First-principles data

LaCoSi in P4/nmm, no. 129
functional: PBEsol
formation energy from the elements: -0.73 eV atom⁻¹

Li3Y3Pd2PtSi3 in Imm2
functional: GAM
formation energy from the elements: -0.46 eV atom⁻¹

YNiCu in Pmma, no. 51
functional: r2SCAN
formation energy from the elements: -0.30 eV atom⁻¹

VCo4Al3 in P4/mmm
functional: RPA@PBEsol
remark: doubtful: it includes the strain energy of another functional's geometry
formation energy from the elements: -0.40 eV atom⁻¹

LuMn2Sn2 in I4/mmm
functional: vdW-DF2
remark: not the ground state; doubtful: it includes the strain energy of another functional's geometry
formation energy from the elements: 0.15 eV atom⁻¹

Sc3Cu in Pm-3m
functional: PET-OMat-S (machine-learned potential)
formation energy from the elements: 0.03 eV atom⁻¹

ordered MgS$_{0.5}$Se$_{0.5}$ in I$\bar{4}$2d, no. 122
functional: AM05
formation energy from the elements: -1.30 eV atom⁻¹

Ga7P3As3Sb in Imm2
functional: PET-OMAD-S (machine-learned potential)
formation energy from the elements: -0.30 eV atom⁻¹